DFT results

compound  space group  theory  result
SnNi₅Si  P4/mmm  r²SCAN  ε2 at 0.5 eV excluding the intraband (Drude) term 57; ε2 at 0.75 eV excluding the intraband (Drude) term 109; ε2 at 1 eV excluding the intraband (Drude) term 58; ε2 at 1.25 eV excluding the intraband (Drude) term 47; ε2 at 1.5 eV excluding the intraband (Drude) term 32; ε2 at 2 eV excluding the intraband (Drude) term 16
RhPt5Zn4  P4/mmm  r²SCAN  nearest-neighbour Pt–Zn distance 2.66 angstrom; nearest-neighbour Rh–Pt distance 2.76 angstrom